Computed values

r2SCAN+U+rVV10 predicts that C12H20Ca2CuN6O22 in P-1 has a per-atom electron population of the occupied N(2p) states of 2.8, a barycentre of the filled part of the N 2p band referenced to the valence band edge E_v of -5.23 eV, a per-atom electron population of the occupied H(1s) states of 0.4 and a barycentre of the filled part of the H 1s band referenced to the valence band edge E_v of -6.63 eV.
r²SCAN predicts that Dy6Ni2Sn in Immm has a per-atom electron population of the occupied Sn(5p) states of 3.1 and a band center ε_5p − E_F of occupied Sn states of -2.46 eV.
r2SCAN+rVV10 gives Nb2VTe4Se2 in P3m1 a per-atom electron population of the occupied Te(5p) states of 4.1, a band center ε_5p − E_F of occupied Te states of -2.71 eV, a per-atom electron population of the occupied Se(4p) states of 4.5 and a band center ε_4p − E_F of occupied Se states of -2.86 eV.
r2SCAN+rVV10 predicts that C4H12N2O8SeU in C2/m has a per-atom electron population of the occupied N(2p) states of 2.1, a barycentre of the filled part of the N 2p band referenced to the valence band edge E_v of -6.52 eV, a per-atom electron population of the occupied H(1s) states of 0.6, a barycentre of the filled part of the H 1s band referenced to the valence band edge E_v of -4.54 eV, a per-atom electron population of the occupied U(6d) states of 1.7 and a barycentre of the filled part of the U 6d band referenced to the valence band edge E_v of -3.26 eV.
r²SCAN gives Al6Sr4O12S in I-43m a per-atom electron population of the occupied Al(3p) states of 0.7, a barycentre of the filled part of the Al 3p band referenced to the valence band edge E_v of -3.38 eV, a per-atom electron population of the occupied O(2p) states of 5.3, a barycentre of the filled part of the O 2p band referenced to the valence band edge E_v of -2.46 eV, a per-atom electron population of the occupied S(3p) states of 5.4 and a barycentre of the filled part of the S 3p band referenced to the valence band edge E_v of -0.03 eV.
r²SCAN gives β-Mo2NdRbO8 a per-atom electron population of the occupied O(2p) states of 4.8 and a barycentre of the filled part of the O 2p band referenced to the valence band edge E_v of -1.86 eV.
r²SCAN gives Bi3ZnTi5 in P63/mcm a per-atom electron population of the occupied Bi(6p) states of 3.7 and a band center ε_6p − E_F of occupied Bi states of -3.88 eV.
r²SCAN predicts that Pt5Pd5Mg2 in C2/m has a per-atom electron population of the occupied Pd(4d) states of 9.3, a band center ε_4d − E_F of occupied Pd states of -2.75 eV, a per-atom electron population of the occupied Pt(5d) states of 9.1 and a band center ε_5d − E_F of occupied Pt states of -2.98 eV.